Within hybrid DFT (HSE06), In2Ni (space group Fm-3m) (+2% biaxial strain in the (001) plane) (remark: without LO-TO splitting) is found to have a highest zone-center phonon of 166 cm-1. Within PET-OMat-S (machine-learned potential), TiTa4Mo (space group C2/m) (-1.5% uniaxial strain along [100]) (remark: without LO-TO splitting) is found to have a highest zone-center phonon of 223 cm-1. Within hybrid DFT (HSE06), NbScSr2O6 (space group Fm-3m) (on the lattice of Ba2ScNbO6) (remark: without LO-TO splitting) is found to have a highest zone-center phonon of 816 cm-1. Within hybrid DFT (HSE06), InNiRhHg (space group F-43m) (remark: without LO-TO splitting) is found to have a highest zone-center phonon of 177 cm-1. Al3PAs2 (space group Imm2) was studied in GFN1-xTB (tight binding) (remark: without LO-TO splitting), where its highest zone-center phonon equals 404 cm-1. Within DFT (r2SCAN), ordered Hg0.5Zn0.5Se0.5S0.5 (space group Cc) (+1.2% uniaxial strain along [010]) (remark: without LO-TO splitting) is found to have a highest zone-center phonon of 303 cm-1. Within r2SCAN+D3(BJ), GaHgSSe (space group R3m) (remark: without LO-TO splitting) is found to have a highest zone-center phonon of 302 cm-1. Within hybrid DFT (HSE06), Heusler InPd2Mg (remark: without LO-TO splitting) is found to have a highest zone-center phonon of 242 cm-1.